Simulation summary

Task: estimate the r²SCAN+rVV10 result for the reaction C4H4N* + H2O → pyrrole + OH* at a full inhibitor layer of pyrrole (bound by pyrrole → C4H4N* + ½ H2; 4.7 per nm²) on clean (110) facet of W (1.48 nm² supercell).
Answer: zero-point correction to the transition-state energy (relative to the separated reactants) -0.01 eV

Q: What does r²SCAN+rVV10 give for the reaction Co(C5H5)* + H2 → CoH* + CpH on methylated amorphous SiO2 (a model of SiOCH), with 2.8 Si-CH3 and 1.4 OH per nm², carrying the product of O-H* + CoCp2 → O-Co(C5H5)* + CpH (1.45 nm² cell) (remark: one patch of a glass that a learned potential made; the precursor's own reaction is doubtful; the slab may have a lower form)?
A: The zero-point correction to the transition-state energy (relative to the separated reactants) is 0.15 eV.

Q: What does r²SCAN+rVV10 give for the reaction C4H11O3Si* + H2O → Si(nBu)(OH)3 + OH* at a full inhibitor layer of butyltrihydroxysilane (bound by Si(nBu)(OH)3 + OH* → SiC4H11O3* + H2O; 4.2 per nm²) on amorphous HfO₂ surface with an OH density of 6.7 nm⁻² (1.19 nm² supercell) (remark: one patch of a glass that a learned potential made; the reference surface relaxed to a lower form)?
A: The zero-point correction to the transition-state energy (relative to the separated reactants) is 0.03 eV.

Task: estimate the r²SCAN+rVV10 result for the reaction MoO2(acac)* + H2 → MoHO2* + Hacac on amorphous Ta₂O₅ with 4.7 OH per nm² after the reaction O-H* + MoO₂(acac)2 → O-MoO₂(acac)* + Hacac (1.27 nm² supercell) (remark: one patch of a glass that a learned potential made; the precursor's own reaction is doubtful; the reference surface relaxed to a lower form; the slab has a lower form).
Answer: zero-point correction to the transition-state energy (relative to the separated reactants) 0.11 eV

Task: estimate the r²SCAN+rVV10 result for the reaction MoO2(acac)* + H2 → MoHO2* + Hacac on amorphous Si3N4 with 4.3 NH2 and 4.3 NH per nm², carrying the product of N-H* + MoO2(acac)2 → N-MoO2(acac)* + Hacac (2.33 nm² supercell) (remark: one patch of a glass that a learned potential made; the precursor's own reaction is doubtful; the reference surface relaxed to a lower form; the slab has a lower form).
Answer: zero-point correction to the transition-state energy (relative to the separated reactants) 0.13 eV

Task: estimate the r²SCAN+rVV10 result for the reaction Si-H* + RuO4 → Si-(RuO4·H)* on (0001) face of 4H-SiC with a single hydrogen atom on every outermost silicon (0.98 nm² supercell) (remark: on the hexagonally stacked one of this polytype's two terraces).
Answer: zero-point correction to the transition-state energy (relative to the separated reactants) -0.06 eV

Q: What does r²SCAN+rVV10 give for the reaction RuCpEt(CO)2 → C9H9O2Ru* + H* (by C-H scission; RuCpEt(CO)2 = dicarbonyl(cyclopentadienyl)(ethyl)ruthenium) on bare C54-TiSi₂(001) slab (1.57 nm² supercell) (remark: the slab has a lower form)?
A: The zero-point correction to the transition-state energy (relative to the separated reactants) is -0.17 eV.